DFT results

Task: estimate the r2SCAN+rVV10 on rescaled rev-vdW-DF2 geometries result for atomic hydrogen occupying a subsurface interstice of the stepped Ir(211) facet (least tightly bound of 7 adsorbed H per cell (9.6 per nm²), incorporated at its most favorable site up to 2.15 Å into the slab, with the others kept on the surface) (remark: the same calculation in rev-vdW-DF2 missed its lab check on pure metals).
Answer: E_rel with respect to H_ads 1.44 eV

Q: What does RPBE on rescaled rev-vdW-DF2 geometries give for interstitial hydrogen just below the aluminum-terminated (100) surface of RuAl (least tightly bound of 7 adsorbed H per cell (9.8 per nm²), incorporated at its most favorable site up to 2.15 Å into the slab, with the others kept on the surface) (remark: the same calculation in rev-vdW-DF2 missed its lab check on pure metals)?
A: The E_rel with respect to H_ads is 0.82 eV.